## transition state (TS) of NH3(g) + SiH(OSiH3)3(g) → H2(g) + Si(NH2)(OSiH3)3(g), singlet path; second reactant: a molecular model of a hydride; surface modeled: silica
ωB97X-D3(BJ) results
H-N distance (breaking bond): 1.13 Å
H-N Mayer bond order (breaking bond): 0.62
Si-H distance (breaking bond): 2.14 Å
Si-H Mayer bond order (breaking bond): 0.28
H-H distance (forming bond): 1.29 Å
H-H Mayer bond order (forming bond): 0.38

## the reactant complex of the gas-phase protolysis Ir(Me-amd)(CO)2 + N2H4 → Ir(NH2NH)(CO)2 + HMe-amd, singlet; HMe-amd: N,N'-dimethylacetamidine, Me-amd: N,N'-dimethylacetamidinate
ωB97X-D3(BJ) results
H-N distance (bond that the reaction forms): 2.77 Å
H-N Mayer bond order (bond that the reaction forms): 0.00

## intermediate complex in the gas-phase addition reaction of WO2Cl2 with NH3 giving W(NH2O)(OH)Cl2, singlet, whose only reacting bonds are the old H-N and the new N-O
ωB97X-D3(BJ) results
H-N distance (bond that the reaction breaks): 1.03 Å
H-N Mayer bond order (bond that the reaction breaks): 0.93
H-O distance (bond that the reaction forms): 2.09 Å
H-O Mayer bond order (bond that the reaction forms): 0.04
N-O distance (bond that the reaction forms): 1.38 Å
N-O Mayer bond order (bond that the reaction forms): 1.08

## the transition state of the gas-phase reaction MoO2Br2 + SiH3NHSiH3 → MoO(N(SiH3)2)(OH)Br2, singlet path; second reactant: a molecular model of an imide bridge; surface modeled: silicon nitride
ωB97X-D3(BJ) results
H-N distance (breaking bond): 1.41 Å
H-N Mayer bond order (breaking bond): 0.28
Mo-N distance (forming bond): 2.17 Å
Mo-N Mayer bond order (forming bond): 0.65
H-O distance (forming bond): 1.12 Å
H-O Mayer bond order (forming bond): 0.61